DFT results

## ordered Hg₀.₅Zn₀.₅Se (#156), 12% unlike-species pairs, P3m1 ordering
PET-MAD-S 1.6 (machine-learned potential) results
energy relative to the P3m1 ordering with 25% unlike pairs: -1.598 meV per atom